[r²SCAN+rVV10] WMoO6 (space group P1): lowest optic-mode frequency ω_opt,min = 143 1/cm, highest phonon frequency at Γ with the non-analytical term correction = 1027 1/cm
[phonons alone in PBEsol, at 300 K] RuCu2Ga3 (space group Cmmm, #65): electron mean free path λ (300 K) = 9.5 nm
[r2SCAN] BaMgGa3 (space group I-4m2): √⟨v_F²⟩ = 6.32 10⁵ m/s, intermediate plasma frequency ω_p normalized to the smallest ω_p = 1.4
[r²SCAN+rVV10] CaPd5 (space group P6/mmm, #191): largest principal value of ω_p = 5.75 eV, maximum-to-median ratio of the three principal plasma frequencies = 1.3